DFT results

Task: estimate the HSE06 on r²SCAN geometries result for a Zn atom (bonded to 5 O; 2.84 Å from the defect) at interstitial H (charge -1; as H on metal; nearest metals Ga at 1.6 Å, Zn at 2.5 Å, Zn at 2.8 Å, Ga at 3.1 Å and Ga at 3.2 Å) in a-InGaZnO$_4$ cooled at a rate of 270 × 10¹² K/s (remark: such values missed their lab check; a learned potential made the glass; usually not the lowest form at this charge).
Answer: electric quadrupole interaction constant C_Q(⁶⁷Zn) -24.8 MHz